Computed values

## Al4PAs3 (Pm)
r2SCAN results
remark: doubtful
effective mass of electrons: 0.32 mₑ

## CaCdO$_{2}$ (P3$_{1}$21)
SCAN+rVV10 results
effective mass of electrons: 0.38 mₑ